DFT results

At the PBEsol ΔSCF on r2SCAN+rVV10 geometries level, a Cl atom (bonded to Al; accepting 2 H bonds from O; one of 2 alike) of intact adsorbed AlMeCl2 on hydroxylated α-Al2O3(0001), with 15.3 bridging OH per nm² (coverage 0.73 per nm²) (remark: its lab check passed, but had no case like this) shows a Cl 2p3/2 binding energy (referenced to the vacuum level of the adsorbate-free surface, calibrated to one measured line) of 203.45 eV.
According to PBEsol ΔSCF on r2SCAN+rVV10 geometries, a Cl atom (bonded to 2 Hf of the surface) of reacted BCl3 (split into BCl2 (on Hf and O) and Cl (on Hf)) on pristine monoclinic HfO2(001) (surface concentration Γ = 0.95 nm⁻²) (remark: its lab check passed, but had no case like this; the surface is metastable, as it has a lower form; other products may be lower) has a Cl 2p3/2 binding energy (referenced to the vacuum level of the adsorbate-free surface, calibrated to one measured line) of 204.23 eV.
According to RPBE ΔSCF on r2SCAN+rVV10 geometries, a Cl atom (bonded to 3 Mo of the surface; one of 4 alike) of reacted SnCl4 (split into Sn (on Mo) and 4 × Cl (on Mo)) on bare Mo(110) surface (surface concentration Γ = 0.89 nm⁻²) (remark: its lab check passed, but had no case like this; other products may be lower) has a Cl 2p3/2 binding energy (referenced to the Fermi level, calibrated to one measured line) of 199.39 eV.
According to r2SCAN ΔSCF on r2SCAN+rVV10 geometries, a Cl atom (bonded to 2 Al of the surface) of reacted AlCl3 (split into AlCl2 (on Al and N) and Cl (on Al)) on bare AlN(10-10) (coverage 1.08 per nm²) (remark: its lab check passed, but had no case like this; other products may be lower) has a Cl 2p3/2 binding energy (referenced to the vacuum level of the adsorbate-free surface, calibrated to one measured line) of 203.72 eV.
According to PBEsol ΔSCF on r2SCAN+rVV10 geometries, a Cl atom (in Cl2H2HfN; bonded to Hf; one of 2 alike) of the adsorbed product of the step O-HfCl3* + NH3 → O-HfCl2(NH2)* + HCl (earlier: HfCl4 binds at O-H and loses Cl as HCl) on SiO2(101) (α-cristobalite, single SiOH: 4.9 nm⁻²) (surface concentration Γ = 0.61 nm⁻²) (remark: its lab check passed, but had no case like this; the product may have lower forms) has a Cl 2p3/2 binding energy (referenced to the vacuum level of the adsorbate-free surface, calibrated to one measured line) of 204.81 eV.
According to PBEsol ΔSCF on r2SCAN+rVV10 geometries, a Cl atom (bonded to 3 Cu of the surface) of reacted SiMe2Cl2 (split into C2H6ClSi (on Cu) and Cl (on Cu)) on bare Cu(111) (coverage 1.14 per nm²) (remark: its lab check passed, but had no case like this; other products may be lower) has a Cl 2p3/2 binding energy (referenced to the Fermi level, calibrated to one measured line) of 198.43 eV.
At the RPBE ΔSCF on r2SCAN+rVV10 geometries level, a Cl atom (bonded to 3 Rh of the surface) of reacted SiMe3Cl (split into C2H6Si (on Rh), CH3 (on Rh) and Cl (on Rh)) on bare Rh(111) surface (surface concentration Γ = 1.01 nm⁻²) (remark: its lab check passed, but had no case like this; other products may be lower) shows a Cl 2p3/2 binding energy (referenced to the Fermi level, calibrated to one measured line) of 198.63 eV.
At the PBEsol ΔSCF on r2SCAN+rVV10 geometries level, a surface Cl atom (bonded to Mo of the adsorbate; 2.4 Å above the adsorbate-free surface's top heavy atom) beside reacted MoO2Cl2 (turned into Cl3MoO2 (with Cl from the slab, on Si)) on Cl-terminated Si(100)-(2×1) (one Cl per dimer atom) (surface concentration Γ = 0.85 nm⁻²) (remark: its lab check passed, but had no case like this; other products may be lower; less sure, as electrons probably drifted into a level that the hole pulls down) shows a Cl 2p3/2 binding energy (referenced to the vacuum level of the adsorbate-free surface, calibrated to one measured line) of 204.07 eV.
At the r2SCAN ΔSCF on r2SCAN+rVV10 geometries level, a Cl atom (bonded to Si of the surface; one of 3 alike) of reacted AlCl3 (split into Al (on N) and 3 × Cl (on Si)) on adsorbate-free β-Si3N4(0001) (surface concentration Γ = 0.67 nm⁻²) (remark: its lab check passed, but had no case like this; the surface is metastable, as it has a lower form; other products may be lower) shows a Cl 2p3/2 binding energy (referenced to the vacuum level of the adsorbate-free surface, calibrated to one measured line) of 205.11 eV.
At the r2SCAN ΔSCF on r2SCAN+rVV10 geometries level, a Cl atom (bonded to Si, and to Zn of the surface; accepting an H bond from O) of intact adsorbed SiCl4 on amorphous InGaZnO4 with 6.9 OH per nm² (coverage 0.86 per nm²) (remark: its lab check passed, but had no case like this; one small patch, and a learned potential made the glass; the surface is metastable, as it has a lower form; at best metastable, as a reacted form is lower) shows a Cl 2p3/2 binding energy (referenced to the vacuum level of the adsorbate-free surface, calibrated to one measured line) of 203.55 eV.
At the PBEsol ΔSCF on r2SCAN+rVV10 geometries level, a Cl atom (in Cl3MoO; bonded to Mo, and to Ir of the surface; Cl-Mo 2.38 Å, Cl-surface Ir 2.42 Å) of reacted MoOCl4 (split into Cl3MoO (on Ir) and Cl (on Ir)) on bare Ir(111) surface (surface concentration Γ = 0.98 nm⁻²) (remark: its lab check passed, but had no case like this; other products may be lower) shows a Cl 2p3/2 binding energy (referenced to the Fermi level, calibrated to one measured line) of 198.70 eV.
According to RPBE ΔSCF on r2SCAN+rVV10 geometries, a Cl atom (in Cl2Si; bonded to Si, and to Ru of the surface) of reacted SiCl4 (split into Cl2Si (on Ru) and 2 × Cl (on Al and Ru)) on bare RuAl(110) (coverage 1.00 per nm²) (remark: its lab check passed, but had no case like this; other products may be lower) has a Cl 2p3/2 binding energy (referenced to the Fermi level, calibrated to one measured line) of 199.28 eV.
At the PBEsol ΔSCF on r2SCAN+rVV10 geometries level, a Cl atom (in Cl3W; bonded to W, and to 2 W of the surface) of reacted WCl5 (split into Cl3W (on W) and 2 × Cl (on W)) on bare W(110) surface (surface concentration Γ = 0.88 nm⁻²) (remark: its lab check passed, but had no case like this; other products may be lower) shows a Cl 2p3/2 binding energy (referenced to the Fermi level, calibrated to one measured line) of 199.59 eV.
According to RPBE ΔSCF on r2SCAN+rVV10 geometries, a Cl atom (in Cl3Ti; bonded to Ti; accepting an H bond from N; Cl-Ti 2.43 Å) of the adsorbed product of the step N-H* + TiCl4 → N-TiCl3* + HCl on NH-terminated TiN(111) (1 ML of NH on the sites of the next N layer) (surface concentration Γ = 1.08 nm⁻²) (remark: its lab check passed, but had no case like this; an idealized termination; the product may have lower forms) has a Cl 2p3/2 binding energy (referenced to the Fermi level, calibrated to one measured line) of 197.50 eV.
According to PBEsol ΔSCF on r2SCAN+rVV10 geometries, a Cl atom (bonded to Si of the surface) of reacted ClF3 (split into Cl (on Si) and 3 × F (on Si)) on Si0.5Ge0.5(100)-(2×1), with one H on each dimer atom (coverage 0.82 per nm²) (remark: one random arrangement of the alloy; other products may be lower) has a Cl 2p3/2 binding energy (referenced to the vacuum level of the adsorbate-free surface, calibrated to one measured line) of 203.73 eV.
According to RPBE ΔSCF on r2SCAN+rVV10 geometries, a Cl atom (bonded to Si of the surface; one of 2 alike) of reacted Si2Cl6 (split into Cl4Si2 (on Ni and Si) and 2 × Cl (on Si)) on bare NiSi (010) substrate (Pnma axes, b < a, c) (surface concentration Γ = 0.89 nm⁻²) (remark: its lab check passed, but had no case like this; the thin slab distorts; the surface is metastable, as it has a lower form; other products may be lower) has a Cl 2p3/2 binding energy (referenced to the Fermi level, calibrated to one measured line) of 198.59 eV.
According to r2SCAN ΔSCF on r2SCAN+rVV10 geometries, a Cl atom (in CH3AlCl; bonded to Al, and to Ru of the surface) of reacted AlMeCl2 (split into CH3AlCl (on Ru) and Cl (on Ru)) on bare Ru(0001) surface (surface concentration Γ = 0.99 nm⁻²) (remark: its lab check passed, but had no case like this; other products may be lower) has a Cl 2p3/2 binding energy (referenced to the Fermi level, calibrated to one measured line) of 198.50 eV.
At the HSE06 ΔSCF on r2SCAN+rVV10 geometries level, a Cl atom (in Cl3Hf; bonded to Hf; one of 3 alike) of the adsorbed product of the step HfCl4 → HfCl3* + Cl* on bare GaAs(110) (coverage 0.74 per nm²) (remark: its lab check passed, but had no case like this; the product may have lower forms) shows a Cl 2p3/2 binding energy (referenced to the vacuum level of the adsorbate-free surface, calibrated to one measured line) of 204.79 eV.
According to RPBE ΔSCF on r2SCAN+rVV10 geometries, a Cl atom (bonded to Ta of the surface; Cl-surface Ta 2.35 Å) of reacted Cl2 (split into 2 × Cl (on Ta)) on distorted, bare (100) slab of cubic TaN (surface concentration Γ = 0.65 nm⁻²) (remark: its lab check passed, but had no case like this; the thin slab distorts; the surface is metastable, as it has a lower form; the slab is probably too thin, so it may be 0.4 eV off; other products may be lower) has a Cl 2p3/2 binding energy (referenced to the Fermi level, calibrated to one measured line) of 199.06 eV.